crystal; space group; case; theory; lattice constant a [Å]; lattice constant b [Å]; lattice constant c [Å]; density [g/cm³]; mean distance to the nearest neighbour [Å]; shortest distance from Cu to its first shell of neighbours [Å]
CuGaW₂O₈; P2, no. 3; uniaxial [001] strain of -1.2%; r2SCAN; 4.628; 5.674; 4.866; 8.173; 1.875; 2.048